Simulation summary

Formula & Case & Theory & Remark & Initial-state Bader charge of F (no core hole) [e] & Final-state partial charge on F from Bader analysis, including the charge of the core hole [e] \\
\hline
a-HfO₂ (6.7 F/nm²) & surface F atom (bonded to Hf; accepting an H bond from Br; 1.5 Å below the adsorbate-free surface's top heavy atom) beside intact adsorbed HBr, coverage 0.84 per nm² & r2SCAN on r2SCAN+rVV10 geometries & one small patch, and a learned potential made the glass; the surface is metastable, as it has a lower form; at best metastable, as a reacted form is lower; a bond of the surface opens & -0.73 & 0.01 \\